When A15 NiV3 (in the V3Pt lattice) is calculated with DFT-PBE, the total magnetic moment per atom is 0.00 μ_B/atom.